Computed values

- C on O's site in a stack of monoclinic HfO2(010) between W(110) electrodes, 1.4 Å from the electrode's outer plane at interface 1, at a site bonded to 1 Hf + 2 W, 9.4×10¹³ per cm²: DFT-PBEsol (remark: one site in one model; the defect moves or rebonds away from this site) number of Bader electrons that the electrode gains from the defect -0.42, Bader charge of the C atom -1.66 e
- Al on Hf's site in a stack of monoclinic HfO2(010) between TiN(001) electrodes with 3.7 more O per nm², 3.3 Å from the electrode's outer plane at interface 1, in the monoclinic HfO2, at a site bonded to 6 O, 9.4×10¹³ per cm²: DFT-HSE06 (remark: one site in one model) number of Bader electrons that the electrode gains from the defect -0.40, Bader charge of the Al atom 2.58 e
- vacant O site in a metal–insulator–metal structure of orthorhombic Hf₀.₅Zr₀.₅O₂ and (111)-oriented TiN electrodes with 5.6 extra O atoms per square nanometer, mixed Hf/Ti site (2 Hf, 3 Ti), 1.5 Å from the electrode's outermost plane at interface 1, 6.3×10¹³ cm⁻²: DFT-PBEsol (remark: one site in one model; the defect moves or rebonds away from this site) number of Bader electrons that the electrode gains from the defect 1.37
- oxygen vacancy in a stack of a-Al₂O₃ between two TiN(001) electrodes, mixed Al/Ti site (2 Al, 1 Ti), 2.0 Å from the electrode's outermost plane at interface 2, 8.6×10¹³ cm⁻²: DFT-r2SCAN (remark: one site in one model) number of Bader electrons that the electrode gains from the defect 0.41, shortest distance across the vacancy, Al-Ti 2.83 Å
- Al on Hf's site in a stack of amorphous HfO2 and amorphous SiO2 between TiN(001) electrodes with 1.7 more O per nm², 2.4 Å from the electrode's outer plane at interface 1 (with the amorphous HfO2), at a site bonded to 1 N + 6 O, 8.6×10¹³ per cm²: LAK (remark: one site in one model) number of Bader electrons that the electrode gains from the defect -0.39, Bader charge of the Al atom 2.59 e
- interstitial O in a stack of amorphous ZrO2 between TiN(001) electrodes with 5.2 more O per nm², 1.9 Å from the electrode's outer plane at interface 1, 8.6×10¹³ per cm²: DFT-r2SCAN (remark: one site in one model) number of Bader electrons that the electrode gains from the defect -0.91, length of the O atom's shortest bond, to Ti 1.99 Å, Bader charge of the O atom -1.22 e
- vacant O site in a stack of non-crystalline HfO₂ between TaN(001) contacts with 4.8×10¹⁴ more O atoms per cm², site in the amorphous HfO₂ film with 3 Hf bonds, 4.1 Å from the electrode's outermost plane at interface 1, 8.0×10¹³ cm⁻²: DFT-HSE06 (remark: one site in one model) number of Bader electrons that the electrode gains from the defect 1.03, shortest distance across the vacancy, Hf-Hf 3.58 Å
- interstitial oxygen in an m-HfO₂(001) stack contacted on both sides by Ti₃AlC(001) electrodes, distance to the outermost electrode plane 2.1 Å, interface 2, sheet density 7.5×10¹³ cm⁻²: LAK (remark: one site in one model) number of Bader electrons that the electrode gains from the defect -0.46, Bader charge of the O atom -1.38 e